According to detailed balance with unit sticking on r2SCAN+rVV10//rev-vdW-DF2, cyclo[C(CH2CH3)(SiI3)CHCHCHCH] adsorbed on Ni/Si-terminated NiSi(111) (remark: the same calculation in rev-vdW-DF2 missed its lab check on binding energies) has a log10 k$_{des}$(200 °C) in s⁻¹ of -1.5, a log10 k$_{des}$(300 °C) in s⁻¹ of 2.4 and a log10 k$_{des}$(400 °C) in s⁻¹ of 5.2. At the detailed balance with unit sticking on RPBE//rev-vdW-DF2 level, TiBr$_{4}$ on the mixed nitrogen/titanium-terminated TiN (100) surface (remark: the same calculation in rev-vdW-DF2 missed its lab check on binding energies) shows a log10 k$_{des}$(200 °C) in s⁻¹ of -1.8, a log10 k$_{des}$(300 °C) in s⁻¹ of 1.6 and a log10 k$_{des}$(400 °C) in s⁻¹ of 4.0.